orthorhombic SiS2, Al-for-Si substitution (Al_Si), in the growth that favours it most by r2SCAN+rVV10 with HSE06 band edges -> E_form (EF at midgap) 0.26 eV